Computed values

formula, case, functional, remark, result
"missing O atom with 2 H atoms added, near the boundary of amorphous HfO₂ on amorphous InGa₃Zn₂O₈", distance from interface 1 into the amorphous HfO₂: 1.0 Å, HISS, one site in one model; includes a wider rearrangement of the stack; a lower structure may be missing; the passivant doesn't stay bonded at the defect; not checked against measurements, passivation reaction energy (negative if exothermic) exchanging atoms with H2 molecules (Fermi level at mid-gap of amorphous InGa3Zn2O8) -3.35 eV
substitutional Al on an Ga site with added H near the amorphous SiO₂/amorphous InGaZnO₄ interface, distance from interface 1 into the amorphous InGaZnO₄: 6.4 Å, r²SCAN, one site in one model; not checked against measurements, passivation reaction energy (negative if exothermic) exchanging atoms with H2 molecules (Fermi level at mid-gap of amorphous InGaZnO4) -1.56 eV